Simulation summary

Pb3Hg3SeTe4S (Cm) / PET-OMAD-S (machine-learned potential) / shear modulus (Hill average): 7.19 GPa / Young's modulus (Hill average): 19.95 GPa / highest zone-centre vibration of the computed cell: 238.7 cm⁻¹ / energy of mixing from Pb3Hg3SeTe5 and Pb3Hg3SeS5 in the Cm structure: 14.65 meV/atom / Poisson's ratio (Hill average): 0.387 / longitudinal speed of sound in a polycrystal: 2.242 km/s
triclinic Zr12Ni4Si11Ge (P1) / mBEEF / density of states within about 0.4 eV of the Fermi level: 0.469 states/eV per atom
(001)-oriented orthorhombic LaAuIn surface (Pnma), 12.3 Å slab / GGA-PBEsol / density of states within about 0.2 eV of the Fermi level: 0.756 states/eV per atom
IrRhZn4Si2, (11-20)-oriented film, t ≈ 8 Å, outermost Ir atoms replaced with Co / HSE / computed band gap: 0.00 eV
(10-10)-oriented rhombohedral Pd2NiAu surface (R-3m), 4.0 Å slab / HISS / computed band gap: 0.00 eV
Sn3Ge5S3Te5 (Pm) / DFT-LDA (remark: doubtful: it includes the strain energy of another functional's geometry) / formation energy: -0.21 eV/atom
hexagonal V2CrB6 (P6/mmm) / HSE / computed band gap: 0.00 eV
rhombohedral Pt3Cu5 (R-3m), neutral Pt on the Cu site (Pt_Cu) (site 2 of 3), 32-site supercell / HSE / density of states within about 0.4 eV of the Fermi level: 0.302 states/eV per atom
HfZr3Ta2N6 (Cm), S substituting for N (next to 2 Hf, 2 Ta and 2 Zr), 1 in 18 / r²SCAN / lattice constant a: 12.40 Å / lattice constant b: 3.115 Å / lattice constant c: 7.769 Å / mean distance from the doped site to its 6 nearest neighbours: 2.409 Å / change in volume per atom: 2.744 %
tetragonal Hf5Te4 (I4/m), Cl-for-Te substitution (Cl_Te), 1 of 12 replaced / r²SCAN / density of states within about 0.4 eV of the Fermi level: 0.516 states/eV per atom
(001)-oriented triclinic Mg5Rh4Ga2 surface (P-1), 14.9 Å slab / r²SCAN / density of states within about 0.2 eV of the Fermi level: 0.339 states/eV per atom
hexagonal YGaO3 (P63cm) / RS-DDH / computed widest gap near the Fermi level: 5.557 eV / computed gap between filled and empty levels: 5.557 eV
trigonal AlSiS3 (P-31m) / HSE / volume: 19.2 Å³/atom
(11-20)-oriented rhombohedral CdZn4S2Te3 surface (R3m), 6.2 Å slab / HISS+SOC / computed smallest direct gap: 2.875 eV
gamma-MoC, Rh-for-Mo substitution (Rh_Mo), 1 of 18 replaced / PET-OMat-S (machine-learned potential) / substitution energy: 2.14 eV
monoclinic MgAg2SiTe2S2 (C2) / r²SCAN / density: 4.697 g/cm³ / mean distance to the nearest neighbour: 2.387 Å / lattice constant a: 13.36 Å / lattice constant b: 5.871 Å / lattice constant c: 5.811 Å / β of the conventional cell: 114.3 °
tetragonal Zr4RhCo (I422), Hf-for-Zr substitution (Hf_Zr), 1 of 16 replaced / GGA-PBEsol / density of states within about 0.4 eV of the Fermi level: 1.239 states/eV per atom
tetragonal TiNbZn2 (P4/mmm), neutral Ti vacancy (V_Ti), 32-atom cell, chemical potentials of the pure elements / MACE-MPA-0 (machine-learned potential) / formation energy: 2.36 eV
Mg2Zr2Ti (I4/mmm), (110) surface, 4.3 Å film / GGA-PBEsol / work function: 3.65 eV
rhombohedral Ti2CGe (R-3m), neutral C self-interstitial (C_i), 28-site supercell / r²SCAN / density of states within about 0.4 eV of the Fermi level: 0.490 states/eV per atom
cubic IrRhIn2 (Fm-3m), Au-for-Ir substitution (Au_Ir), 1 of 8 replaced / HSE / density of states within about 0.4 eV of the Fermi level: 0.439 states/eV per atom
(010)-oriented orthorhombic Pd8AuSn2 surface (Immm), 10.8 Å slab / r2SCAN+rVV10 / density of states within about 0.2 eV of the Fermi level: 0.420 states/eV per atom
Cd3Hg2Se2Te3 (Cm), neutral Se vacancy (next to 1 Cd and 3 Hg), 30-atom cell / HSE / computed widest gap near the Fermi level: 1.371 eV / computed gap between filled and empty levels: 1.371 eV
orthorhombic Na2PtTe2 (Cmc21), As-for-Te substitution (As_Te) (5-fold site), 1 of 12 replaced / r²SCAN / lattice constant a: 3.929 Å / lattice constant b: 11.42 Å / lattice constant c: 12.12 Å / mean distance from the doped site to its 2 nearest neighbours: 2.435 Å / change in volume per atom: -0.994 %